Simulation summary

## trigonal SrZn$_2$P$_2$ (space group P-3m1), carriers: both
PBEsol, with HSE06's band energies results
absolute value of the Seebeck coefficient S at p = 10¹⁸ cm⁻³ (p-type, same model): 390 uV/K
relative contribution of acoustic modes to the resistivity of holes, to the nearest 5%: 5 %
valence-band DOS mass m*$_{DOS}$ based on HSE06 band energies: 0.48 m_e